formula, space group, case, theory, remark, surface energy γ [J/m²]
KCuS(001) slab, #62, 12.4 Å slab, HSE, -, 0.4
BeCdSe2(110) slab, #122, 4.0 Å slab, SCAN, doubtful: it includes the strain energy of another functional's geometry, 0.4
Mg2Ir3Zn6, C2/m, "(100) surface, 8.6 Å film", GGA-PBEsol, -, 1.6
BaNiCu2, R-3m, "(11-20) surface, 6.2 Å film", vdW-DF3-opt1, doubtful: it includes the strain energy of another functional's geometry, 1.1
Pd8Al(001) slab, #139, 5.8 Å slab, MACE-MPA-0 (machine-learned potential), -, 1.5
TiV3(110) slab, #63, 9.9 Å slab, GGA-PBEsol, -, 2.4
VSiO3, C2/c, "(001) surface, 5.0 Å film", GGA-PBEsol, not the ground state, 1.0
Na2ZnPH(100) slab, #11, 6.0 Å slab, PET-OMat-S (machine-learned potential), -, 0.2
HCoO2, R-3m, "(11-20) surface, 11.4 Å film", HISS, doubtful: it includes the strain energy of another functional's geometry, 1.7
FrAgF5(100) slab, #12, 8.9 Å slab, r²SCAN, -, 0.1
B1 yttrium monosulphide(001) slab, -, 10.9 Å slab, HSE, doubtful: it includes the strain energy of another functional's geometry, 0.6
CsGaH4(100) slab, #62, 4.9 Å slab, r2SCAN+rVV10+SOC, doubtful: it includes the strain energy of another functional's geometry, 0.2
Ti2Ta2Zn, Fmmm, "(100) surface, 5.2 Å film", DFT-LDA, doubtful: it includes the strain energy of another functional's geometry, 2.5
ordered LaAs0.5Sb0.5(110) slab, #123, 18.9 Å slab, r²SCAN, -, 0.5
RuIn3(100) slab, #136, 17.5 Å slab, MACE-MPA-0+D3(BJ) (machine-learned potential), -, 1.6
Ti6RhNi5, C2/m, "(100) surface, 6.4 Å film", BEEF-vdW, doubtful: it includes the strain energy of another functional's geometry, 1.9